Calculations on the reaction [C2H3O2]* + Hf(MeCp)2Me2 → Me* + [C2H3O2]Hf(MeCp)2Me (Hf(MeCp)2Me2 = dimethylbis(methylcyclopentadienyl)hafnium) at a full inhibitor layer of acetic acid (bound by AcOH + NH2* → C2H3O2* + NH3; 4.3 per nm²), less one molecule per cell, on non-crystalline Si3N4 with 4.3 surface NH2 and 4.3 surface NH per square nanometer (surface cell area 1.16 nm²) with ωB97M-V//r2SCAN+rVV10 (remark: not checked against measurements; crowded by its periodic images; from a constrained structure, not a true saddle; its edge-sharing tetrahedra may be unusually reactive; one patch of a glass that a learned potential made; the slab has a lower form) yield an activation barrier (from the adsorbed state) of 1.74 eV.
With optB88-vdW//r2SCAN+rVV10, we obtain for the reaction MoO2Br* + H2 → MoHO2* + HBr on methylated amorphous SiO2 (a model of SiOCH), with 2.8 Si-CH3 and 1.4 OH per nm², carrying the product of O-H* + MoO2Br2 → O-MoO2Br* + HBr (1.45 nm² cell) (remark: not checked against measurements; one patch of a glass that a learned potential made; the slab may have a lower form) an activation barrier (from the adsorbed state) of 1.56 eV, a transition-state energy (relative to the separated reactants) of 1.48 eV, a reaction energy (from the separated reactants to the adsorbed products) of 1.16 eV, a reaction energy (from the separated reactants to the separated products) of 1.57 eV and a desorption energy of the gaseous product of 0.42 eV.
With r2SCAN+rVV10, we obtain for the etch step (*Ge)(*GeH)(*Si)Si(OH) + HBr(g) → (*Ge)(*GeH)(*Si)SiBr + H2O(g) (HBr replacing OH) on (100)-oriented Si0.5Ge0.5 with every surface dimer passivated as Si–OH and Ge–H, on alternate sides of the dimer row (initial d(Si–O) = 1.66 Å, d(Si–Si) = 2.36 Å, d(Si–Ge) = 2.40 and 2.47 Å at the reacting Si, 1.66 Å bond cleaved, 1.22 nm² supercell) (remark: this method missed its lab check on barriers; one random arrangement of the alloy) an activation barrier (from the adsorbed state) of 0.65 eV, a transition-state energy (relative to the separated reactants) of 0.19 eV and a reverse barrier (from the adsorbed products) of 0.90 eV.
With HSE06-D3(BJ)//r2SCAN+rVV10, we obtain for the etch step (*Si)Ge(OH)3 + HF(g) → *SiH + GeF(OH)3(g) (HF breaking the last Ge-Si back bond) on Si(111) with a monolayer of H (one on each outermost Si atom) (cell area 1.15 nm²) (remark: r2SCAN+rVV10 missed its lab check on barriers) an activation barrier (from the adsorbed state) of 2.18 eV, a transition-state energy (relative to the separated reactants) of 1.62 eV and a reverse barrier (from the adsorbed products) of 1.76 eV.
Calculations on the reaction SiMe3(OMe) → SiMe3* + OMe* (with further changes of bonds; SiMe3(OMe) = methoxytrimethylsilane) on amorphous HfO2 with 6.7 OH per 100 Å² of surface (surface cell area 1.19 nm²) with rev-vdW-DF2//r2SCAN+rVV10 (remark: r2SCAN+rVV10 missed its lab check on barriers; a lower path may exist; one patch of a glass that a learned potential made) yield an activation barrier (from the adsorbed state) of 1.30 eV and a transition-state energy (relative to the separated reactants) of 0.25 eV.
Calculations on the reaction O-H* + MoO2Br2 → O-MoOBr2(OH)* on TiN(111) covered by a complete O layer continuing the N sublattice, with H on one third of the O atoms (surface cell area 0.93 nm²) with optB88-vdW//r2SCAN+rVV10 (remark: r2SCAN+rVV10 missed its lab check on barriers; crowded by its periodic images; the adsorbed molecule is an ion) yield an activation barrier (from the adsorbed state) of 0.08 eV.